Al2Ba12Zn in I4/m | r2SCAN+SOC (remark: doubtful: it includes the strain energy of another functional's geometry) | energy of mixing from Ba4Al and Ba4Zn in the I4/m structure: -2.866 meV/atom